Compound & Space group & Case & Theory & Remark & Result \\
\hline
the transition state of the gas-phase protolysis Nb(CH3O)2Cl3 + CH3OH → Nb(CH3O)3Cl2 + HCl & - & singlet path & ωB97X-D3(BJ) & - & Nb···Cl separation in the bond undergoing cleavage 2.92 Å; Mayer bond order of the breaking Nb–Cl bond 0.39; H···O separation in the bond undergoing cleavage 1.48 Å; Mayer bond order of the breaking H–O bond 0.17; distance between the Nb and O atoms of the bond being made 2.00 Å; Mayer bond index for the forming Nb-O bond 0.69 \\
interstitial H defect in the near-interface region of an amorphous Al$_{2}$O$_{3}$/monolayer WSe$_{2}$ stack & - & 0.4 Å into the monolayer WSe2 from interface 2, bonded to 1 O at charge +1, bonded to 2 Al at charge -1 & r2SCAN+rVV10 & one site in one model; shallow levels aren't counted; its depth differs with its charge & stable charge q (E$_{F}$ at the ML WSe$_{2}$ VBM) 1 e; lowest-energy charge state when the Fermi level is at the conduction band edge of the WSe$_{2}$ monolayer -1 e \\
gallium(III) antimonide (GaSb) & F$\bar{4}$3m & Ga-site Fe in the core of the 30° Ga-core Shockley partial, Burgers vector 1/6⟨112⟩, line along ⟨110⟩, glide plane (111), core structure: glide set, with its core atoms paired along the line, one defect per 17.3 Å of line & r²SCAN & not checked against measurements & stable q (core site, E$_{F}$ − E$_{V}$ = E$_{g}$/2) -1 e; thermodynamically stable defect charge state in bulk, midgap Fermi level -1 e; Fermi level above the bulk VBM at which the defect in the bulk changes between charge states 0 and -1 0.12 eV \\
bare (100)-oriented TiN surface & - & one impact of a neutral 25 eV Ar atom, incident along the normal, aimed at a point 0.1 Å from the highest atom, which is N, on a line that passes 0.10 Å from N at the top and 0.10 Å from Ti 2.2 Å below the top, slab at 0 K, depths below the host's highest atom, negative above it & r2SCAN molecular dynamics & one trajectory, not a mean & rise in potential energy 54.3 fs into the simulation 16.51 eV; rise in potential energy 70.4 fs into the simulation 14.43 eV; rise in potential energy 83.9 fs into the simulation 13.73 eV; rise in potential energy 97.6 fs into the simulation 12.48 eV; rise in potential energy 124 fs into the simulation 7.11 eV; rise in potential energy 138.6 fs into the simulation 10.42 eV \\